DFT results

Task: estimate the r2SCAN+rVV10 result for C$_{2}$H$_{6}$ adsorption on fluorinated rutile-phase SnO$_{2}$(110) (4.7 F_t and 4.7 F_br per nm²) (not dissociated, surface concentration 0.78E14 cm-2).
Answer: shortest nonbonded distance from H of the adsorbed species to Sn of the substrate surface 3.35 angstrom, largest adsorption-induced change in C-H bond length 0.003 angstrom and maximum change in C–C bond length upon adsorption 0.000 angstrom